A substitutional vanadium impurity at the Hf site in HfO2 (hafnium oxide) (Pca2_1, No. 29) was studied in HSE06 hybrid DFT (remark: less sure for a partly filled d or f shell; the host's gap may be too narrow; this method missed its lab check), where its transition level above valence band (+1/0) equals 1.71 eV, its transition level below conduction band (+1/0) equals 4.37 eV, its transition level above valence band (0/-1) equals 2.48 eV, its transition level below conduction band (0/-1) equals 3.59 eV, its transition level above valence band (-1/-2) equals 4.60 eV and its transition level below conduction band (-1/-2) equals 1.47 eV.